* Ti5Ge3 (space group Fmmm), H_i×, 32-atom cell: HSE03 density of states within about 0.4 eV of the Fermi level 0.788 states/eV per atom
* La4SbAs2Te (space group P2/m), Se_Te, 1 in 4: PBEsol density of states within about 0.4 eV of the Fermi level 0.313 states/eV per atom
* NbPtS4 (space group P-3m1), Br_S (next to 3 Nb), 1 in 16: optB88-vdW density of states within about 0.4 eV of the Fermi level 0.333 states/eV per atom
* CaZn2Al2 (space group P4/nmm), Sn_Zn (5-fold site), 25% Sn: optB88-vdW density of states within about 0.4 eV of the Fermi level 0.290 states/eV per atom
* Hf2TiCrN4 (space group I-4m2), W substituting for Cr, 1 in 4: HSE06 density of states within about 0.4 eV of the Fermi level 0.261 states/eV per atom, spin polarisation near the Fermi level 4.40 %, largest spin moment on one atom 3.085 μB
* Ca2MnPd9 (space group P4/mmm), Pd_Ca×, 24-atom cell: r²SCAN density of states within about 0.4 eV of the Fermi level 0.814 states/eV per atom, spin polarisation near the Fermi level -9.76 %, net spin moment of the cell 11.04 μB, largest spin moment on one atom 4.322 μB
* LaCu3Ge2 (space group P6_3/mmc), Ga_Ge, 1 in 12: vdW-DF2 density of states within about 0.4 eV of the Fermi level 0.414 states/eV per atom
* La3Rh2CuIn3 (space group P31m): r²SCAN density of states within about 0.4 eV of the Fermi level 0.633 states/eV per atom
* MgCu5 (space group F-43m), Mg_Cu× (6-fold site), 48-atom cell: r2SCAN+D4 density of states within about 0.4 eV of the Fermi level 0.345 states/eV per atom
* Nb6Fe7 (space group R-3m): WC density of states within about 0.4 eV of the Fermi level 1.192 states/eV per atom, spin polarisation near the Fermi level -6.80 %, largest spin moment on one atom 1.235 μB
* Zr10Si7 (space group P-31m): LDA density of states within about 0.4 eV of the Fermi level 0.622 states/eV per atom
* Si3C2Ge (space group C222), Ge_Si× (next to 3 C and 1 Ge), 24-atom cell: r²SCAN density of states within about 0.4 eV of the Fermi level 0.088 states/eV per atom
* TiMo3Se2Te6 (space group P3m1), S_Te (site 1 of 6), 1 in 18: rVV10 density of states within about 0.4 eV of the Fermi level 0.320 states/eV per atom
* La2GaAl5 (space group Amm2), Cd_Ga, 1 in 4: AM05 density of states within about 0.4 eV of the Fermi level 0.380 states/eV per atom
* MoAl4 (space group P1), Si_Al (site 2 of 7), 1 in 24: r2SCAN-L density of states within about 0.4 eV of the Fermi level 0.298 states/eV per atom
* CsCl-type PdMg (space group Pm-3m): PBEsol density of states within about 0.4 eV of the Fermi level 0.383 states/eV per atom, elastic constant C11 96.79 GPa, elastic constant C12 109.6 GPa, elastic constant C44 65.94 GPa